Crystal  Symmetry  System  measured  Method  Remark  Formation enthalpy [eV per atom]
tetragonal gold germanide Au4Ge  P4/nbm, no. 125  -  -  PBEsol  -  0.06
cubic beryllium mercury sulfide BeHg3S4  P-43m, no. 215  -  -  r2SCAN  -  -0.44
rhombohedral scandium zinc aluminum oxide ScZn3AlO6  R3m, no. 160  -  -  PBEsol  -  -2.32
monoclinic intermetallic Mg3Y2Lu2Co2  C2/m, no. 12  ordered C2/m structure with 42% unlike-atom pairs  -  PBEsol  -  -0.15
Fe2Co7Ni3  Cm  -  -  r2SCAN  -  -0.01
ZrVCu2Pb4  P4mm  -  -  SOGGA  -  0.18
orthorhombic intermetallic MgAuSn2  Cmcm, no. 63  -  -  LDA  doubtful: it includes the strain energy of another functional's geometry  -0.21
rhombohedral Hg3Zn4S3Te4  R3m, no. 160  -  -  r2SCAN  -  -0.42
orthorhombic vanadium chromium silicide V2CrSi6  C222, no. 21  -  -  PET-OMat-S (machine-learned potential)  -  -0.43
SrMg2NiF8  P2/m  -  -  SOGGA  doubtful: it includes the strain energy of another functional's geometry  -3.04
tetragonal mercury indium gallium telluride HgInGa4Te8  P-42m, no. 111  -  -  PBEsol  -  -0.23
Hf5In3  Cmmm  -  -  LDA  doubtful: it includes the strain energy of another functional's geometry  -0.18
tetragonal AgAuCdSiS4  I-4, no. 82  -  -  HSE06  -  -0.46
RbCuC2  P4/mmm  -  -  rSCAN  -  0.21
orthorhombic hafnium niobium tungsten silicide HfNbW2Si2  Amm2, no. 38  -  -  HSE06  -  -0.14
Cu6SnTeS8  F-43m  -  -  MACE-MPA-0 (machine-learned potential)  -  -0.09
orthorhombic palladium indium germanide Pd6InGe  Fmmm, no. 69  -  -  SevenNet-0 (machine-learned potential)  -  -0.33
orthorhombic CaMn2NP  Cmcm, no. 63  -  -  MACE-MPA-0 (machine-learned potential)  -  -0.86
ZnAl2B6  P6/mmm  -  -  PBEsol  -  0.03
rhombohedral manganese indium fluoride MnInF6  R-3m, no. 166  -  -  optB88-vdW  doubtful: it includes the strain energy of another functional's geometry  -2.33
orthorhombic intermetallic MnPt5  Amm2, no. 38  -  -  HSE06  doubtful: it includes the strain energy of another functional's geometry  -0.30
orthorhombic lead magnesium tin selenide PbMgSn2Se4  Cmmm, no. 65  -  -  PBEsol  -  -0.65
cubic intermetallic TaAl  Pm-3m, no. 221  -  TaAl (phase not stated): formation enthalpy = -19.2 kcal/mol (298 K)  HSE06  -  0.09
Pb5STe4  R-3m  -  -  r2SCAN  -  -0.53
C4H12AuN2O6  C2/c  -  -  rVV10  -  -0.62
rhombohedral ordered MgGeS1.5Se0.5  R-3m, no. 166  -  -  PBEsol  -  -0.83
rhombohedral potassium scandium niobium oxide KSc2NbO6  R3, no. 146  -  -  PBEsol  -  -3.06
Ti2Fe7  Fmmm  -  -  PBEsol  -  -0.18
monoclinic intermetallic Mg3Pt2Ga4  C2/m, no. 12  -  -  TPSS  doubtful: it includes the strain energy of another functional's geometry  -0.54
tetragonal intermetallic VCuCd2  P4/mmm, no. 123  -  -  PBEsol  not the ground state  0.31
orthorhombic intermetallic Sr4Al5Zn  Amm2, no. 38  -  -  rMS-RPBEl  doubtful: it includes the strain energy of another functional's geometry  -0.17
rhombohedral intermetallic Ca4CdPb2  R-3m, no. 166  -  -  LDA  doubtful: it includes the strain energy of another functional's geometry  -0.58